Calculated properties

Calculations on the band of the antisymmetric N-C stretch of CH3 bonded to N (mixed with the skeletal bend at Si bonded to C and three N; 2 modes per cell) at the reacting site after the step N-H* + SiMe2(NMe2)2 → N-SiMe(NMe2)2* + CH4 on β-Si$_{3}$N$_{4}$(0001) with 6.0 NH$_{2}$/nm² and 6.0 NH/nm² (1.5 nm² supercell) with PBEsol (remark: not checked against measurements; the product may have lower forms; rough, from few k-points) yield a sum of the two in-plane components of the infrared intensity per cell of 130 km/mol.
With r2SCAN+rVV10, we obtain for the band of the N-C stretch of CH3 bonded to N (mixed with the C-C stretch of CH3 bonded to C; 2 modes per cell) at the reacting site after the step Si-H* + Hf(NEtMe)4 → Si-Hf(NEtMe)3* + HNEtMe on H/Si(100)-(2×1) at 1 ML coverage (one H on each dimerized Si) (1.2 nm² supercell) (remark: not checked against measurements; this method's intensities are noisy on Si and Ge, and weak ones by twofold or more; the product may have lower forms) a per-cell infrared absorption intensity for light polarized normal to the surface of 7.5 km/mol.
With r2SCAN+rVV10, we obtain for the band of the bend of OH bonded to Hf (2 modes per cell) at the reacting site before the step Hf-O-H* + SiH3(NiPr2) → Hf-O-SiH3* + HNiPr2 (earlier: HfCl4 binds at O-H and loses Cl as HCl, then H2O replaces the grafted group's Cl with OH, releasing HCl (three times)) on α-cristobalite SiO2(101) with 4.9 single silanols per nm² (1.6 nm² cell) (remark: not checked against measurements; less sure, as it couples to atoms that were held) a per-cell infrared absorption intensity for light polarized normal to the surface of 7.5 km/mol.
Calculations on the band of the Si-H stretch of SiH2 bonded to two Ge (the lower in wavenumber of 2 such; one mode per cell) at the reacting site before the step Cl* + H* → HCl(g) (with both atoms from the first of two neighbouring top atoms that aren't dimerised (SiH-Cl and SiH-H); each site atom also has an outer H) on otherwise H-covered Ge(001)-2×1, with its top layer of Si (2.6 nm² supercell) with rev-vdW-DF2 (remark: not checked against measurements) yield a per-cell infrared absorption intensity for light polarized normal to the surface of 4.1 km/mol.
Calculations on the band of the antisymmetric deformation of NH3 bonded to Ga (mixed with the scissor of NH2 bonded to Ga; 6 modes per cell) on GaN(0001), with NH2 on three in four of the top Ga atoms and NH3 on the rest (1.0 nm² cell) with rev-vdW-DF2 (remark: not checked against measurements; the slab has an unscreened polarization field) yield a per-cell infrared absorption intensity for light polarized normal to the surface of 3.2 km/mol.
Calculations on the band of the O-H stretch of hydrogen-bonded OH bonded to two Al (one mode per cell) at the reacting site before the step O-H* + SiMe3(NMe2) → O-SiMe3* + HNMe2 on hydroxylated α-Al$_{2}$O$_{3}$(0001) with a bridging OH density of 15.3 nm⁻² (1.4 nm² supercell) with r2SCAN+rVV10 (remark: not checked against measurements) yield a per-cell infrared absorption intensity for light polarized normal to the surface of 0.3 km/mol.
With r2SCAN+rVV10, we obtain for the band of the skeletal bend at C bonded to two C and N (mixed with the skeletal bend at CH bonded to two C; the 2nd highest in wavenumber of 4 such; one mode per cell) at the reacting site after the step OH* + aniline → NHPh* + H2O on hydroxylated m-HfO$_{2}$($\bar{1}$11) (2.3 terminal OH and 2.3 μ-OH per nm²) (1.3 nm² supercell) (remark: not checked against measurements; the product may have lower forms) a per-cell infrared absorption intensity for light polarized normal to the surface of 9.5 km/mol.
With r2SCAN+rVV10, we obtain for the band of the Al-N stretch of N bonded to Al and two C (mixed with the motion of the slab's own bonds; one mode per cell) at the reacting site after the step SiMe3(NMe2) → SiMe3* + NMe2* on bare AlN(10-10) (0.9 nm² cell) (remark: not checked against measurements; the product may have lower forms) a per-cell infrared absorption intensity for light polarized normal to the surface of 3.1 km/mol.
With PBEsol, we obtain for the band of the twist of CH2 bonded to C and S (mixed with the rock of CH3 bonded to C; the lower in wavenumber of 2 such; one mode per cell) at the reacting site after the step EtSH → SEt* + H* (EtSH dissociates at a bond to H) on pristine Co(0001) (0.8 nm² supercell) (remark: not checked against measurements; the product may have lower forms) a per-cell infrared absorption intensity for light polarized normal to the surface of 0.0 km/mol.
Calculations on the band of the bend of SiH bonded to two Ge and Si (mixed with the bend of SiH bonded to three Ge; 5 modes per cell) on (2×1)-reconstructed Si$_{0.5}$Ge$_{0.5}$(100) surface with each dimer atom capped by a single H (1.2 nm² supercell) with PBEsol (remark: not checked against measurements; one random arrangement of the alloy) yield a per-cell infrared absorption intensity for light polarized normal to the surface of 0.4 km/mol.
Calculations on the band of the antisymmetric C-H stretch of CH3 bonded to C (mixed with the antisymmetric C-H stretch of CH2 bonded to C and S; the lower in wavenumber of 2 such; one mode per cell) at the reacting site after the step EtSH → SEt* + H* (EtSH dissociates at a bond to H) on pristine Cu(111) (0.9 nm² supercell) with r2SCAN+rVV10 (remark: not checked against measurements; the product may have lower forms) yield a per-cell infrared absorption intensity for light polarized normal to the surface of 1.8 km/mol.
With PBEsol, we obtain for the band of the bend of OH bonded to three La (the 3rd highest in wavenumber of 6 such; one mode per cell) on hydroxyl-terminated hexagonal La$_{2}$O$_{3}$(0001) with a surface OH density of 10.0 nm⁻² (1.2 nm² supercell) (remark: not checked against measurements; one of several forms of this termination) a per-cell infrared absorption intensity for light polarized normal to the surface of 0.5 km/mol.